| Crystal | System | Method | Remark | Quadrupole coupling C_Q of ⁶⁷Zn [MHz] |
|---|---|---|---|---|
| InGaZnO4 quenched into the amorphous state at 270 K ps⁻¹ | Zn atom (bonded to 3 O; to 4 O without the defect; 2.38 Å from the defect) at an O vacancy holding two H (charge +2; as one H on metal and a hydroxyl; the missing O was bonded to 1 In, 1 Ga and 2 Zn; nearest metals Ga at 1.8 Å, In at 2.1 Å, Zn at 2.4 Å, Zn at 2.5 Å and In at 3.5 Å) | LAK on r2SCAN geometries | such values missed their lab check; a learned potential made the glass | 45.4 |